Computed values

We ran r²SCAN+rVV10 on SrB2S4 in I422 (temperature: 300) and found that its lattice thermal conductivity in its best direction at 300 K by the Boltzmann equation in r2SCAN is 23.24 W/(m K), its lattice thermal conductivity in r2SCAN with dispersion forces at 300 K in the worst direction is 4.20 W/(m K), its ratio of the lattice thermal conductivity in r2SCAN with dispersion forces at 300 K in the best direction to that in the worst is 5.5, its mean lattice thermal conductivity with one isotope of each element at 300 K by the Boltzmann equation in r2SCAN is 10.93 W/(m K), its mean width of the phonons, as a share of their frequency, in r2SCAN with dispersion forces at 300 K is 1.2 % and its share of the lattice thermal conductivity that is tunnelling between modes at 300 K by the Boltzmann equation in r2SCAN is 2 %.